* PdTl2 [I4/mcm], (1 0 1) surface, 10.9 Å slab: PBEsol vacuum work function 4.0 eV
* Fe3CoSi4 [R3], neutral C interstitial, 32-atom cell, from the pure elements: PBEsol defect formation enthalpy ΔHf 3.1 eV
* ZrTe3, sheet: EV93 (remark: doubtful) vacuum work function 4.4 eV
* Ti4SnBiN2 [P-6m2], (11-20) surface, 8.0 Å film: r2SCAN vacuum work function 3.8 eV
* SrSnP2O8 [P-3], neutral H at an interstitial site, 36-atom supercell, referenced to the pure elements: PBEsol defect formation enthalpy ΔHf 0.7 eV
* GeS2 (germanium disulfide) [I-42d], I substitutional on S, on 1 of 20 sublattice sites: DD-r2SCANH (remark: doubtful) calculated largest Eg near the Fermi energy 1.871 eV [measured: undoped GeS2 (amorphous): optical gap = 3.2 eV (298 K, approximate)]
* Co3Si [P63/mmc]: PBEsol+DMFT max. long-lived d moment (PM state) 0.270 μB, largest instantaneous d-electron local moment 1.433 μB
* BaSiF6 (barium hexafluorosilicate) [Fm-3m], (0 0 1) surface, 12.8 Å slab: optB88-vdW γ_surf 0.3 J/m²
* KAcSeTe [R3m], (11-20) surface, 4.6 Å slab: HSE12 ionization potential (IP) 5.5 eV
* InAl2P2Sb [I-4m2], (1 0 0) surface, 8.2 Å slab: mBEEF ionization potential (IP) 5.4 eV
* Y2Co3Ge [P63/mmc], (10-10) surface, 13.4 Å slab: HSE06 vacuum work function 2.8 eV
* Mo2Se3Te [C2/m]: HSE06+D3 a-axis length 27.40 Å, unit cell dimension b 3.318 Å, c-axis length 5.735 Å, crystal density 7.227 g/cc, mean NN distance 2.536 Å, angle between the a and c axes of the conventional cell 101.2 deg